{"compound": "Nb6As5P", "space_group": "P-62m", "method": "DFT (r2SCAN)", "lowest optical-branch frequency at the BZ center (negative for an imaginary mode) [cm^-1]": 139.3}
{"compound": "KLaIn2Br6", "space_group": "R3", "method": "hybrid DFT (HSE06)", "second-order elastic constant C13 [GPa]": 7.96, "second-order elastic constant C33 [GPa]": 11.03, "second-order elastic constant C44 [GPa]": 4.26, "VRH Poisson's ratio": 0.367, "longitudinal sound velocity vl (polycrystalline) [km s⁻¹]": 2.050, "transverse elastic wave velocity in the polycrystal [km s⁻¹]": 0.939}
{"compound": "NaLiSrSiO4", "space_group": "I-4", "method": "hybrid DFT (HSE06)", "computed bandgap energy [eV]": 6.4}
{"compound": "Ti2Rh2BiAs", "space_group": "P-4m2", "method": "DFT-PBEsol", "lowest optical-branch frequency at the BZ center (negative for an imaginary mode) [cm^-1]": 94.39}
{"compound": "YLuRu4Ge2Si2", "space_group": "Amm2", "method": "AM05", "average volume per atom [Å³ per atom]": 17}
{"compound": "LiVCoAl", "space_group": "F-43m", "system": "+2.4% biaxial strain in the (001) plane", "method": "hybrid DFT (HSE06)", "density ρ [g cm⁻³]": 5.029, "mean distance to the closest neighbouring atom [Å]": 2.490, "distance from cobalt to the closest atom in its first coordination shell [Å]": 2.490, "first-shell Co bond distance (max.) [Å]": 2.490, "strain perpendicular to the (001) plane [%]": -1.597}
{"compound": "ordered Sc2Se1.5S0.5Te", "space_group": "C2", "system": "+2% biaxial strain in the (010) plane", "method": "r2SCAN+D3(BJ)", "remark": "doubtful", "mean electronic dielectric constant ε∞": 9.174, "long-wavelength refractive index n∞ averaged over polarisation directions": 3.029}
{"compound": "V5Al", "space_group": "Cmmm", "method": "SevenNet-l3i5 (machine-learned potential)", "polycrystalline shear modulus in the Voigt-Reuss-Hill approximation [GPa]": 47.42, "modulus of elasticity (Hill average) [GPa]": 128.9, "VRH Poisson's ratio": 0.359, "longitudinal sound velocity vl (polycrystalline) [km s⁻¹]": 6.163, "transverse elastic wave velocity in the polycrystal [km s⁻¹]": 2.892, "Debye characteristic temperature from elastic data [K]": 404.6}
{"compound": "HfNbCGa", "space_group": "P63mc", "method": "MS2", "remark": "doubtful: it includes the strain energy of another functional's geometry", "formation energy per atom [eV/atom]": -0.7}
{"compound": "Sr6ZrO8", "space_group": "Fm-3m", "method": "rigid-ion Morse (force field)", "remark": "without LO-TO splitting", "highest-frequency Γ mode without LO–TO splitting [cm^-1]": 682}
{"compound": "BaSrWAlO6", "space_group": "F-43m", "method": "hybrid DFT (HSE06)", "formation energy per atom [eV/atom]": -2.7}
{"compound": "Sc3ZnO", "space_group": "Pm-3m", "method": "AM05", "density of electronic states g(E) within roughly 0.4 eV on either side of the Fermi level [states/eV per atom]": 0.475}
{"compound": "Sr4SnSe5", "space_group": "R-3m", "method": "DFT-PBEsol", "Debye characteristic temperature from elastic data [K]": 258.3}
{"compound": "Pd2CuZn", "space_group": "P-1", "method": "DFT (r2SCAN)", "average volume per atom [Å³ per atom]": 14}
{"compound": "Pt7Ag", "space_group": "Fm-3m", "method": "LAK", "remark": "doubtful", "density of electronic states g(E) within roughly 0.2 eV on either side of the Fermi level [states/eV per atom]": 1.284}
{"compound": "CaAg2", "space_group": "Imma", "system": "+1.5% biaxial strain in the (010) plane", "method": "DFT (r2SCAN)", "density of electronic states g(E) within roughly 0.2 eV on either side of the Fermi level [states/eV per atom]": 0.355, "total energy per atom referenced to zero strain [meV per atom]": 3.854, "half-trace of the in-plane stress tensor (compression negative) [GPa]": 1.684}
{"compound": "ordered Ba0.5Ca0.5Cu2In", "space_group": "Pmm2", "method": "DFT-PBEsol", "density of electronic states g(E) within roughly 0.4 eV on either side of the Fermi level [states/eV per atom]": 0.524, "polycrystalline shear modulus in the Voigt-Reuss-Hill approximation [GPa]": 19.61, "modulus of elasticity (Hill average) [GPa]": 52.34, "maximum phonon frequency at Γ (simulation cell) [cm^-1]": 216.6, "mixing energy relative to CaCu2In and BaCu2In in the Pmma structure [meV per atom]": 33.97, "VRH Poisson's ratio": 0.335}
{"compound": "TiZnRhGa", "space_group": "I-4m2", "method": "r2SCAN+SOC", "formation energy per atom [eV/atom]": -0.6}
{"compound": "RaMgPH", "space_group": "P3m1", "method": "DFT (r2SCAN)", "electron effective mass [m₀]": 0.38}
{"compound": "VTa4TiC6", "space_group": "P-3m1", "method": "HISS", "density of electronic states g(E) within roughly 0.4 eV on either side of the Fermi level [states/eV per atom]": 0.271}
{"compound": "CaPdRuGe2", "space_group": "I-4m2", "method": "PET-OMat-S (machine-learned potential)", "average volume per atom [Å³ per atom]": 19}
{"compound": "LuTi2InC", "space_group": "P4/mmm", "system": "on the lattice of ScTi2InC", "method": "hybrid DFT (HSE06)", "computed bandgap energy [eV]": 0.0}
{"compound": "Sr2Zn2GeSn", "space_group": "P-6m2", "method": "DFT-PBEsol", "second-order elastic constant C33 [GPa]": 49.72, "second-order elastic constant C44 [GPa]": 31.97, "VRH Poisson's ratio": 0.216, "longitudinal sound velocity vl (polycrystalline) [km s⁻¹]": 4.053, "transverse elastic wave velocity in the polycrystal [km s⁻¹]": 2.438, "Debye characteristic temperature from elastic data [K]": 272.6}
{"compound": "CaGeN", "space_group": "P4/nmm", "system": "+2% uniaxial strain along [001]", "method": "hybrid DFT (HSE06)", "average volume per atom [Å³ per atom]": 16}
{"compound": "MgTlO6I", "space_group": "P312", "system": "at 4 GPa", "method": "DFT-PBEsol", "lowest optical-branch frequency at the BZ center (negative for an imaginary mode) [cm^-1]": 86.21}
{"compound": "ScZrIr2", "space_group": "P4/mmm", "method": "OFR2", "density of electronic states g(E) within roughly 0.2 eV on either side of the Fermi level [states/eV per atom]": 0.536, "Fermi-surface average of vF [10⁵ m/s]": 4.562}
{"compound": "Mg6SiO8", "space_group": "Fm-3m", "method": "LDA+U", "directionally averaged hole effective mass (harmonic mean) [m₀]": 2.364}
{"compound": "Lu2ZnSb", "space_group": "Amm2", "method": "DFT (LDA)", "formation energy per atom [eV/atom]": -0.6}
{"compound": "K2Na2TiTe4", "space_group": "C222", "method": "DFT (LDA)", "computed lowest direct bandgap [eV]": 1.219}
{"compound": "B2NP", "space_group": "P-4m2", "method": "GW (G0W0@r2SCAN)", "computed bandgap energy [eV]": 2.3}
{"compound": "ordered AlP0.6As0.4", "space_group": "Cm", "method": "DFT-PBEsol", "remark": "doubtful", "electron effective mass [m₀]": 0.31}
{"compound": "Li2BaAsP", "space_group": "I4mm", "method": "SOGGA11-X", "computed lowest direct bandgap [eV]": 2.554}